Simulation summary

Q: What does HSE06 on r²SCAN geometries give for the recoil ejection of HfF from the surface of amorphous HfO2 with 6.7 OH per nm², then modified (OH replaced by F: 6.7 per nm²) (kick along the outward normal to the group HfF as a whole, which has 2 Hf-O and 3 Hf-F bonds to the surface and whose Hf lies 1.90 Å below the highest atom, 1.19 nm² cell at 0 K) (remark: not checked against measurements; a learned potential made the glass)?
A: The energy cost of removing a neutral HfF group with both fragment and surface held rigid is 20.33 eV.